First-principles data

| Crystal | Symmetry | Theory | Result |
|---|---|---|---|
| tetragonal Cu6 Ge1 Si1 | P4/mmm | r2SCAN meta-GGA | imaginary part of the interband dielectric function at 3 eV 7.7; imaginary part of the interband dielectric function at 5 eV 7.7 |
| Zr5Mo | P4/mmm | r2SCAN meta-GGA | imaginary part of the interband dielectric function at 0.5 eV 128; imaginary part of the interband dielectric function at 0.75 eV 54; imaginary part of the interband dielectric function at 1 eV 35; imaginary part of the interband dielectric function at 1.25 eV 28; imaginary part of the interband dielectric function at 1.5 eV 21; imaginary part of the interband dielectric function at 2 eV 15 |
| orthorhombic C2 Er1 Mo1 | Pnma | r2SCAN meta-GGA | imaginary part of the interband dielectric function at 3 eV 14; imaginary part of the interband dielectric function at 5 eV 9.2 |
| orthorhombic Ag1 Pt1 Sn2 Sr2 | Pmc2$_1$ | r2SCAN meta-GGA | imaginary part of the interband dielectric function at 3 eV 9.4; imaginary part of the interband dielectric function at 5 eV 5.1 |
| LaIrAl2 | Cmcm | r2SCAN meta-GGA | imaginary part of the interband dielectric function at 0.5 eV 55; imaginary part of the interband dielectric function at 0.75 eV 38; imaginary part of the interband dielectric function at 1 eV 29; imaginary part of the interband dielectric function at 1.25 eV 25; imaginary part of the interband dielectric function at 1.5 eV 23; imaginary part of the interband dielectric function at 2 eV 16 |
| La6RuZn5 | Immm | r2SCAN meta-GGA | imaginary part of the interband dielectric function at 3 eV 11; imaginary part of the interband dielectric function at 5 eV 7.0 |
| tetragonal B2 Ca2 Fe1 Ru1 | P$\bar{4}$m2 | r2SCAN+rVV10 | imaginary part of the interband dielectric function at 0.5 eV 42; imaginary part of the interband dielectric function at 0.75 eV 39; imaginary part of the interband dielectric function at 1 eV 22; imaginary part of the interband dielectric function at 1.25 eV 23; imaginary part of the interband dielectric function at 1.5 eV 14; imaginary part of the interband dielectric function at 2 eV 10 |
| CuAu4Zn3 | I4/mmm | r2SCAN meta-GGA | imaginary part of the interband dielectric function at 0.5 eV 35; imaginary part of the interband dielectric function at 0.75 eV 21; imaginary part of the interband dielectric function at 1 eV 8.5; imaginary part of the interband dielectric function at 1.25 eV 4.1; imaginary part of the interband dielectric function at 1.5 eV 2.6; imaginary part of the interband dielectric function at 2 eV 3.3 |
| monoclinic Al2 In3 Sr3 | C2/m | r2SCAN meta-GGA | imaginary part of the interband dielectric function at 3 eV 9.4; imaginary part of the interband dielectric function at 5 eV 3.9 |
| hexagonal C2 Nb4 Sb1 Sn1 | P$\bar{6}$m2 | r2SCAN meta-GGA | imaginary part of the interband dielectric function at 0.5 eV 56; imaginary part of the interband dielectric function at 0.75 eV 42; imaginary part of the interband dielectric function at 1 eV 43; imaginary part of the interband dielectric function at 1.25 eV 34; imaginary part of the interband dielectric function at 1.5 eV 29; imaginary part of the interband dielectric function at 2 eV 19 |
| tetragonal Al1 Ga2 Mg1 | P4/mmm | r2SCAN meta-GGA | imaginary part of the interband dielectric function at 0.5 eV 38; imaginary part of the interband dielectric function at 0.75 eV 32; imaginary part of the interband dielectric function at 1 eV 47; imaginary part of the interband dielectric function at 1.25 eV 51; imaginary part of the interband dielectric function at 1.5 eV 34; imaginary part of the interband dielectric function at 2 eV 26 |
| triclinic Ga2 In5 | P$\bar{1}$ | r2SCAN meta-GGA | imaginary part of the interband dielectric function at 0.5 eV 168; imaginary part of the interband dielectric function at 0.75 eV 99; imaginary part of the interband dielectric function at 1 eV 75; imaginary part of the interband dielectric function at 1.25 eV 58; imaginary part of the interband dielectric function at 1.5 eV 40; imaginary part of the interband dielectric function at 2 eV 20 |
| monoclinic Na1 Po2 Sb1 | C2/c | r2SCAN+rVV10 | imaginary part of the interband dielectric function at 0.5 eV 11; imaginary part of the interband dielectric function at 0.75 eV 9.9; imaginary part of the interband dielectric function at 1 eV 9.9; imaginary part of the interband dielectric function at 1.25 eV 13; imaginary part of the interband dielectric function at 1.5 eV 17; imaginary part of the interband dielectric function at 2 eV 31 |
| triclinic Ir1 Nb4 Ru5 | P$\bar{1}$ | r2SCAN meta-GGA | imaginary part of the interband dielectric function at 3 eV 32; imaginary part of the interband dielectric function at 5 eV 14 |
| CoRuAlGe | F-43m | r2SCAN meta-GGA | imaginary part of the interband dielectric function at 0.5 eV 26; imaginary part of the interband dielectric function at 0.75 eV 25; imaginary part of the interband dielectric function at 1 eV 26; imaginary part of the interband dielectric function at 1.25 eV 26; imaginary part of the interband dielectric function at 1.5 eV 22; imaginary part of the interband dielectric function at 2 eV 17 |
| Ta4Nb5Au | P4/mmm | r2SCAN meta-GGA | imaginary part of the interband dielectric function at 3 eV 16; imaginary part of the interband dielectric function at 5 eV 16 |
| tetragonal Ga2 Hf2 Pd1 | P4/mbm | r2SCAN meta-GGA | imaginary part of the interband dielectric function at 3 eV 14; imaginary part of the interband dielectric function at 5 eV 8.7 |
| tetragonal Al1 Au4 Ca2 Ga3 | P$\bar{4}$m2 | r2SCAN meta-GGA | imaginary part of the interband dielectric function at 0.5 eV 111; imaginary part of the interband dielectric function at 0.75 eV 61; imaginary part of the interband dielectric function at 1 eV 32; imaginary part of the interband dielectric function at 1.25 eV 22; imaginary part of the interband dielectric function at 1.5 eV 15; imaginary part of the interband dielectric function at 2 eV 18 |
| tetragonal Ag1 Ca2 In5 | I4/mmm | r2SCAN meta-GGA | imaginary part of the interband dielectric function at 0.5 eV 104; imaginary part of the interband dielectric function at 0.75 eV 77; imaginary part of the interband dielectric function at 1 eV 49; imaginary part of the interband dielectric function at 1.25 eV 38; imaginary part of the interband dielectric function at 1.5 eV 31; imaginary part of the interband dielectric function at 2 eV 15 |
| θ-Ni$_2$Si | - | r2SCAN meta-GGA | imaginary part of the interband dielectric function at 0.5 eV 28; imaginary part of the interband dielectric function at 0.75 eV 17; imaginary part of the interband dielectric function at 1 eV 15; imaginary part of the interband dielectric function at 1.25 eV 20; imaginary part of the interband dielectric function at 1.5 eV 18; imaginary part of the interband dielectric function at 2 eV 14 |
| Ca2RhPt4Ge3 | P-4m2 | r2SCAN meta-GGA | imaginary part of the interband dielectric function at 3 eV 9.3; imaginary part of the interband dielectric function at 5 eV 8.2 |
| Pd4SnB | Cmc21 | r2SCAN meta-GGA | imaginary part of the interband dielectric function at 3 eV 9.8; imaginary part of the interband dielectric function at 5 eV 7.3 |
| cubic Fe4 Ti1 W1 | F$\bar{4}$3m | r2SCAN meta-GGA | imaginary part of the interband dielectric function at 3 eV 20; imaginary part of the interband dielectric function at 5 eV 10 |
| tetragonal B2 Ru5 V1 Zr2 | P4/mbm | r2SCAN meta-GGA | imaginary part of the interband dielectric function at 3 eV 30; imaginary part of the interband dielectric function at 5 eV 13 |